Crystal  System  Theory  Remark  Result
reaction Ru(cymene)(tmm)* → Ru(cymene)* + tmm* on Ru(0001) precovered with 5.0 O per nm²  1.59 nm² cell, cymene: p-cymene, tmm: trimethylenemethane  optB88-vdW//rev-vdW-DF2  the same calculation in rev-vdW-DF2 missed its lab check on clean surfaces' barriers; the path may rise further; only an estimate, as no saddle converged  activation energy from the adsorbed reactant 1.37 eV
reaction Ir(hfac)(CO)2* → Ir(CO)2* + hfac* on Ir(211) precovered with 2.2 Si per nm²  1.82 nm² cell, hfac: hexafluoroacetylacetonate  optB88-vdW//rev-vdW-DF2  the same calculation in rev-vdW-DF2 missed its lab check on clean surfaces' barriers; the barrier may be too high, as the path starts above the reactants' lowest state; the saddle has no imaginary mode on a rigid slab  activation energy from the adsorbed reactant 0.75 eV; apparent activation barrier, referenced to the gas-phase reactant -2.65 eV